crystal & symmetry & theory & result \\
\hline
rhombohedral Ni2SrZn & R-3m, no. 166 & r²SCAN & average net Bader charge per Sr atom 1.32 e; average net Bader charge per Ni atom -0.58 e; average net Bader charge per Zn atom -0.17 e \\
monoclinic MgSe4Zr2 & P2/m, no. 10 & r²SCAN & L* value 63; redness (a*) -12; b* value 11; C*ab 16 \\
orthorhombic AlAu2Zn2 & Pmmn, no. 59 & r²SCAN & DOS at the Fermi level (SOC included) 0.29 per eV per atom \\
hexagonal BaS3Zr & P6_3/mmc, no. 194 & r2SCAN+rVV10 & E_form -2.08 eV per atom \\
rhombohedral Cs3PuSe8Y3 & R-3m, no. 166 & r2SCAN+rVV10 & NN Pu–Se separation 2.84 Å; NN Y–Se separation 2.87 Å; NN Cs–Se separation 3.58 Å \\
monoclinic CrO7P2Rb & P2_1/c, no. 14 & r2SCAN+U & NN P–O separation 1.49 Å; NN Cr–O separation 1.94 Å; NN Rb–O separation 2.83 Å \\
monoclinic Ba2S3Tl2 & C2/m, no. 12 & r2SCAN+rVV10 shifted to the HSE06 gap & refractive index along the b axis at 589 nm 2.84; RI (λ = 589 nm, ⊥ ab plane) 3.07; a-axis refractive index at 589 nm 3.20 \\
monoclinic AuHoO3 & P2_1/m, no. 11 & r²SCAN & hole effective mass along a direction 3° from [101] 1.1 mₑ; hole effective mass along b 1.1 mₑ; hole effective mass at 28° from the a axis 7.2 mₑ \\